Task: estimate the DFT-PBEsol result for W substituting for Zr (next to 6 Ge and 4 Si) in ZrTiSi2Ge2 in P2 (1 in 4).
Answer: electronic DOS in a window of about ±0.4 eV centered on the Fermi energy 0.301 states/eV per atom

Q: What does DFT (LDA) give for Mo$_3$Re in P4/mmm?
A: The electronic DOS in a window of about ±0.4 eV centered on the Fermi energy is 0.835 states/eV per atom, the Voigt–Reuss–Hill shear modulus is 135.8 GPa, the E$_{Hill}$ is 357.6 GPa, the elastic constant C$_{11}$ is 501.0 GPa, the elastic constant C$_{12}$ is 242.4 GPa and the elastic constant C$_{13}$ is 228.0 GPa.

Task: estimate the r2SCAN+rVV10 result for a (001) film of VPt2 (about 13 Å thick).
Answer: electronic DOS in a window of about ±0.2 eV centered on the Fermi energy 1.101 states/eV per atom

Task: estimate the DFT (LDA) result for the (110) surface of L10 MnGa in P4/mmm (7.6 Å film) (remark: doubtful: it includes the strain energy of another functional's geometry).
Answer: surface energy 1.84 J/m^2